Q: What does TM give for RuYNaH₆ [F4̄3m]?
A: The ΔH_f is -0.5 eV/atom.

Task: estimate the r2SCAN result for In₃Sc₂YSe₆ [C2/m].
Answer: ΔH_f -1.4 eV/atom

Q: What does r2SCAN+rVV10 give for YMgNO [P4/mmm]?
A: The ΔH_f is -2.4 eV/atom.

Q: What does mBEEF give for CuLiF₂ [R3̄m]?
A: The ΔH_f is -2.2 eV/atom.

Task: estimate the r2SCAN result for Cu2CdSnSe2S2 [Fmm2].
Answer: ΔH_f -0.5 eV/atom

Q: What does r2SCAN give for Pd₂Na [Fd3̄m]?
A: The ΔH_f is -0.2 eV/atom.

Task: estimate the rev-vdW-DF2 result for Cd₃Be₂Se₅ [R3m].
Answer: ΔH_f -0.6 eV/atom

Task: estimate the rVV10 result for ordered Hf₀.₂Ti₀.₈S₀.₆Se₁.₄ [P3m1].
Answer: ΔH_f -1.2 eV/atom

Task: estimate the BLYP result for Hf2Ti2Al3 [P6/mmm].
Answer: ΔH_f -0.3 eV/atom

Task: estimate the rMS-RPBEl result for ZnPd₂Au [P4/mmm].
Answer: ΔH_f -0.3 eV/atom

Q: What does r2SCAN+rVV10 give for Mg3Rh2Ir [Cmmm]?
A: The ΔH_f is -0.4 eV/atom.

Q: What does PET-OMat-S (machine-learned potential) give for Ag2ZnTiTe4 [I-4]?
A: The ΔH_f is -0.3 eV/atom.

Task: estimate the LDA result for MgLiNaS₂ [I4̄m2] (remark: doubtful: it includes the strain energy of another functional's geometry).
Answer: ΔH_f -1.3 eV/atom

Task: estimate the optPBE-vdW result for SrMgSi [Pnma].
Answer: ΔH_f -0.4 eV/atom

Q: What does LDA give for Sr₃PBr₃ [Pm3̄m]?
A: The ΔH_f is -2.2 eV/atom.

Q: What does RPA@r2SCAN give for ordered Hf₀.₅Ti₀.₅Au [P4mm]?
A: The ΔH_f is -0.5 eV/atom.